Computed values

crystal, case, method, remark, result
"aminated m-HfO2(001) (3.8 μ-NH2 nm⁻², 3.8 μ-OH nm⁻²)", "surface O atom (bonded to 2 Hf, and to Hf of the adsorbate; 0.2 Å below the adsorbate-free surface's top heavy atom) beside reacted Hf(NMe2)4 (turned into C8H25HfN4 (with H from the slab, on N and O)), 0.95 nm⁻² coverage", PBEsol ΔSCF on r²SCAN+rVV10 geometries, "its lab check passed, but had no case like this; the surface is metastable, as it has a lower form; other products may be lower", "O 1s core-level binding energy (CLBE, from the surface's pre-adsorption vacuum level, aligned to one measured peak) 534.33 eV; binding energy offset of the oxygen 1s photoemission peak from the substrate's own peak -0.49 eV"
(101)-oriented α-cristobalite SiO2 with a single-silanol surface concentration of 4.9 × 10¹⁴ cm⁻², "surface O atom (bonded to H and Si, and to Sr of the adsorbate; 0.4 Å below the adsorbate-free surface's top heavy atom) beside intact adsorbed Sr(C5Me5)2, 0.61 nm⁻² coverage", r²SCAN ΔSCF on r²SCAN+rVV10 geometries, "its lab check passed, but had no case like this; at best metastable, as a reacted form is lower", "O 1s core-level binding energy (CLBE, from the surface's pre-adsorption vacuum level, aligned to one measured peak) 537.26 eV; binding energy offset of the oxygen 1s photoemission peak from the substrate's own peak -0.71 eV; O 1s BE shift from the substrate line (initial-state part only) -0.27 eV; relaxation contribution to the O 1s chemical shift with respect to the substrate peak -0.44 eV"